Calculated properties

B2 InRh was studied in r2SCAN+rVV10, where its density of electronic states g(E) within roughly 0.4 eV on either side of the Fermi level equals 0.486 states/eV per atom.